Computed values

Task: estimate the HSE06 result for K4ZnPu3O12 (Im-3m).
Answer: theoretical band-gap energy 2.1 eV

Task: estimate the r2SCAN result for monoclinic Mg4Pd4Si3 (C2/c).
Answer: average partial charge on magnesium by Bader partitioning 1.62 e, average partial charge on palladium by Bader partitioning -1.51 e and average partial charge on silicon by Bader partitioning -0.14 e

Q: What does r2SCAN+rVV10 shifted to the HSE06 gap give for CrVS4 (C2)?
A: The long-wavelength refractive index is 3.87, the electronic contribution to the dielectric constant is 14.9, the RI at 589 nm is 3.53, the long-wavelength birefringence is 1.230, the birefringence at 589 nm is 0.813 and the direct absorption onset at α = 1 μm⁻¹ is 0.97 eV.

Task: estimate the r2SCAN result for monoclinic RhSnTe (P21/c).
Answer: nearest-neighbour bond length d(Rh–Sn) 2.61 angstrom and nearest-neighbour bond length d(Rh–Te) 2.69 angstrom

Q: What does r2SCAN give for cubic V3Cr3C (Fd-3m)?
A: The nearest-neighbour bond length d(V–C) is 2.04 angstrom and the distance between nearest chromium atoms is 2.35 angstrom.

Task: estimate the r2SCAN result for AgPdCl2F4 (P-1).
Answer: bulk-to-shear modulus ratio 2.90, P-wave velocity VP 3.35 km/s, shear wave velocity 1.63 km/s, average elastic wave velocity vm 1.83 km/s, TD 216 K and amorphous limit of the lattice thermal conductivity 0.58 W/(m K)

Q: What does r2SCAN give for monoclinic AgCuOS (P21/m)?
A: The elastic constant C46 is -0.5 GPa.

Q: What does r2SCAN give for cubic ScRuPtGa (F-43m)?
A: The λ at the reflectance dip is 460 nm and the reflectivity at the dip wavelength is 42 %.

Q: What does r2SCAN give for tetragonal Ba2Ga3Al4Sn (P-4m2)?
A: The Im ε_inter at ħω = 0.5 eV is 28, the Im ε_inter at ħω = 0.75 eV is 28, the Im ε_inter at ħω = 1 eV is 21, the Im ε_inter at ħω = 1.25 eV is 22, the Im ε_inter at ħω = 1.5 eV is 26 and the Im ε_inter at ħω = 2 eV is 29.

Task: estimate the r2SCAN+rVV10 result for orthorhombic K2LiVSe4 (Fddd).
Answer: nearest-neighbour bond length d(V–Se) 2.28 angstrom, nearest-neighbour bond length d(Li–Se) 2.51 angstrom and nearest-neighbour bond length d(K–Se) 3.38 angstrom

Q: What does r2SCAN+rVV10 give for CeAg3Cl8 (R-3m)?
A: The formation energy is -1.3 eV per atom.

Q: What does r2SCAN give for orthorhombic CaLaCu3 (Cmcm)?
A: The calcium electric field gradient (Vzz) is -0.70 ×10²¹ V/m², the calcium electric field gradient (EFG) asymmetry parameter is 0.22, the modulus of the calcium nuclear quadrupole coupling e²Qq/h is 0.690 MHz, the highest Ca NQR frequency is 0.147 MHz, the lanthanum electric field gradient (Vzz) is -1.99 ×10²¹ V/m² and the lanthanum electric field gradient (EFG) asymmetry parameter is 0.25.